Calculated properties

We ran RPBE on the Σ7 (321) symmetric tilt boundary about [-111] in CsCl-type NiAl with nickel in place of aluminum (1.09 solute atoms/nm²) (remark: not checked against measurements) and found that its segregation energy from the same sort of site in bulk NiAl (negative if bound) (most stable site) is -0.46 eV.
When C54 titanium disilicide ((011) top surface, current along [100], single crystal, fully diffuse surfaces, axes chosen so that a < b < c) is calculated with r2SCAN + a Boltzmann size-effect model (remark: not checked against measurements; its bulk resistivity comes from a calculation that missed its lab check), the square-wire resistivity at 295 K (5 nm wide) is 29.3 μΩ cm, the square-wire resistivity at 295 K (10 nm wide) is 20.1 μΩ cm and the square-wire resistivity at 295 K (20 nm wide) is 15.2 μΩ cm.
When the first intermediate in the aqueous cleavage of the Si-O bond of Si(OH)3-OTi(OH)3 (a cluster model of a silicate of Ti) by HF (3 further explicit waters, etchant at 1 mol/L, associative path; at this point: adduct) is calculated with B3LYP-D4/C-PCM, the Si-O distance (bond to the leaving group) is 1.752 Å, the Si-F distance (new bond) is 1.724 Å and the angle between the new bond and the bond to the leaving group is 178 degrees.
When CH3CH(CH3)OH* → CH3CH(CH3)O* + H* on N/Ti-terminated TiN(100) is calculated with optB88-vdW//rev-vdW-DF2 (remark: not checked against measurements), the reaction energy (each species adsorbed separately) is -0.37 eV.
We ran ωB97M-V//ωB97X-D3(BJ) on the gas-phase dissociation Sn(CH2tBu)Cl3⁻ → SnCl3 + CH2tBu⁻ (remark: not checked against measurements) and found that its dissociation energy at 0 K is 4.51 eV.
We ran r2SCAN+rVV10 on wurtzite GaN with Sr on 4.17% of the cation sites and Zr on 4.17% of the cation sites (stress-free, one quasi-random Ga44Sr2Zr2N48 cell) and found that its mean Born effective charge of N (perpendicular to c) is -2.69 e and its mean Born effective charge of N (along c) is -2.84 e.
When w-AlN:Y with Y at 16.7% of cation sites ((0001) epitaxial film, +2% biaxial strain, alloy modeled by one Al40Y8N48 SQS, polarization reversal of 48 formula units along the lowest path found without constraints) is calculated with r2SCAN+rVV10 (remark: not checked against measurements), the switching barrier is 59.0 meV per formula unit.
When an O atom (bonded to 1 In and 2 Ga; 3.94 Å from the defect) at interstitial H (charge +1; as a hydroxyl; nearest metals In at 2.7 Å, In at 2.8 Å, In at 2.8 Å, In at 3.0 Å and In at 3.0 Å) in amorphous oxide of In and Ga in the atomic ratio 3:1 is calculated with r2SCAN meta-GGA (remark: not checked against measurements; a learned potential made the glass; includes a lasting rearrangement of the glass; without the cell's charged background, about 0.2 eV higher per unit of positive charge; with the core hole its sign may differ), the initial-state O 1s binding-energy shift (relative to its element's mean in the defect-free film) is -0.38 eV and the initial-state O 1s binding-energy shift (relative to the same atom without the defect) is -0.25 eV.
We ran ωB97M-V//ωB97X-D3(BJ) on the gas-phase electron-impact dissociative ionization CuHCl + e⁻ → H⁺ + CuCl + 2e⁻ (remark: not checked against measurements) and found that its thermochemical threshold energy at 0 K is 14.92 eV.
When a Ga vacancy near the interface of pseudomorphic Al0.5Ga0.5N on GaN(0001) (6.0 Å into the Al0.5Ga0.5N from interface 2, the N face, (000-1), of GaN against Al0.5Ga0.5N, at a site bonded to 4 N, Fermi level at the VBM of GaN, against α-Ga) is calculated with r2SCAN meta-GGA (remark: one site in one model; a broken-symmetry spin state; not checked against measurements), the formation energy (charge +1) is 7.63 eV.
When dissociation of adsorbed CH2CH into C2H2* and H* on Al-terminated RuAl(100) is calculated with optB88-vdW//rev-vdW-DF2 (remark: not checked against measurements), the reaction energy (each species adsorbed separately) is 0.29 eV.
When MoI4/t-MoSi2(112) (Si-terminated) is calculated with rev-vdW-DF2 (remark: some starts fell apart, so it may be short-lived), the shortest bond from adsorbate Mo to surface Si is 2.47 Å, the shortest bond from adsorbate Mo to surface Mo is 3.18 Å, the shortest bond from adsorbate I to surface Si is 2.65 Å and the longest Mo-I bond length within the adsorbate is 2.96 Å.